DFT results

tetragonal Sn2Mg3As2O2 (I4/mmm, #139) by PBEsol -> density of states within about 0.2 eV of the Fermi level 0.055 states/eV per atom
rhombohedral GST-124 (R-3m, #166), (0001) plane strained biaxially by +0.5% by WC (remark: doubtful) -> density of states within about 0.2 eV of the Fermi level 0.348 states/eV per atom
hexagonal LaHg2 (P6/mmm, #191), (0001) plane strained biaxially by -3% by LDA -> density of states within about 0.2 eV of the Fermi level 0.757 states/eV per atom, mean Fermi velocity 5.052 10⁵ m/s, mean in-plane stress, positive in tension -4.265 GPa
monoclinic Ti3Co2Al2 (C2/m, #12) by PBEsol -> density of states within about 0.2 eV of the Fermi level 0.882 states/eV per atom
monoclinic PdNiGe2 (P21/m, #11), +3% (010) biaxial strain, out-of-plane dimension fixed by PBEsol -> density of states within about 0.2 eV of the Fermi level 0.377 states/eV per atom, energy relative to the unstrained cell 22.95 meV/atom, mean in-plane stress, positive in tension 8.152 GPa
LuIn2Si (P4/mmm) by PW91 (remark: doubtful) -> density of states within about 0.2 eV of the Fermi level 0.399 states/eV per atom
rhombohedral Cd4S3Te (R-3m, #166) by PBEsol -> density of states within about 0.2 eV of the Fermi level 0.158 states/eV per atom
Pd5Ge2Si3 (C2/m), at 2 GPa by PBE (remark: doubtful: the average over energy may be far from the value at the Fermi level itself, and can even change the other way) -> density of states within about 0.2 eV of the Fermi level 0.326 states/eV per atom
cubic Na2InSn (F-43m, #216) by r²SCAN -> density of states within about 0.2 eV of the Fermi level 0.597 states/eV per atom, mean Fermi velocity 6.440 10⁵ m/s
tetragonal Hf2CoPt3Si4 (P-4m2, #115), (001) plane strained biaxially by +4.5% by LAK -> density of states within about 0.2 eV of the Fermi level 0.430 states/eV per atom, spin polarisation near the Fermi level -3.63 %, largest spin moment on one atom 1.548 μB
CsCl-type HfOs by SCAN -> density of states within about 0.2 eV of the Fermi level 0.149 states/eV per atom
rhombohedral Ge3C (R3m, #160) by PBEsol -> density of states within about 0.2 eV of the Fermi level 0.156 states/eV per atom, mean Fermi velocity 4.422 10⁵ m/s
α′-Ag3In, (111) plane strained biaxially by +0.8% by WC (remark: doubtful) -> density of states within about 0.2 eV of the Fermi level 0.319 states/eV per atom
B2 CdAu by PBE -> density of states within about 0.2 eV of the Fermi level 0.259 states/eV per atom, mean Fermi velocity 15.15 10⁵ m/s
monoclinic PdNiTe4 (P2/m, #10) by vdW-DF-C09 -> density of states within about 0.2 eV of the Fermi level 0.493 states/eV per atom, shear modulus (Hill average) 30.43 GPa, Young's modulus (Hill average) 79.67 GPa
VSiC2 (P63mc), -2.25% uniaxial strain along [1-100] by r²SCAN+rVV10 -> density of states within about 0.2 eV of the Fermi level 0.463 states/eV per atom
hexagonal YCo5 (P6/mmm, #191), uniaxially strained by -0.75% along [0001] by PBEsol -> density of states within about 0.2 eV of the Fermi level 1.591 states/eV per atom, spin polarisation near the Fermi level -75.44 %, largest spin moment on one atom 1.452 μB, energy relative to the unstrained cell 0.600 meV/atom, uniaxial stress, positive in tension -1.755 GPa; vs experiment: unstrained YCo5 (CaCu5 type, P6/mmm): ordered moment 1.74 μB (for Co, neutron diffraction)
hexagonal WSbCl (P-6m2, #187), at 1 GPa by r²SCAN+rVV10 -> density of states within about 0.2 eV of the Fermi level 0.589 states/eV per atom
NaGa4 (I4/mmm), -3.6% biaxial strain in the (001) plane by PBEsol -> density of states within about 0.2 eV of the Fermi level 0.189 states/eV per atom, energy relative to the unstrained cell 18.02 meV/atom, mean in-plane stress, positive in tension -4.297 GPa
L12 WCo3 by PBEsol -> density of states within about 0.2 eV of the Fermi level 0.766 states/eV per atom, mean Fermi velocity 2.328 10⁵ m/s, spin polarisation near the Fermi level -5.86 %, shear modulus (Hill average) 170.1 GPa, Young's modulus (Hill average) 430.2 GPa, elastic constant C11 470.7 GPa
Ge3Sn (R3m), +3% uniaxial strain along [11-20], other dimensions held by PBE -> density of states within about 0.2 eV of the Fermi level 0.090 states/eV per atom, energy relative to the unstrained cell 6.830 meV/atom, uniaxial stress, positive in tension 2.734 GPa
orthorhombic Nb4CP3 (Pmmm, #47) by rSCAN -> density of states within about 0.2 eV of the Fermi level 0.548 states/eV per atom
Ti2IrNi (Fm-3m) by PBE -> density of states within about 0.2 eV of the Fermi level 0.985 states/eV per atom, mean Fermi velocity 3.162 10⁵ m/s
orthorhombic Ta3Mn3Sb2 (Pmm2, #25), (010) plane strained biaxially by -2.4% by PBE -> density of states within about 0.2 eV of the Fermi level 0.648 states/eV per atom, spin polarisation near the Fermi level 28.01 %, largest spin moment on one atom 2.256 μB, energy relative to the unstrained cell 21.09 meV/atom, mean in-plane stress, positive in tension -8.834 GPa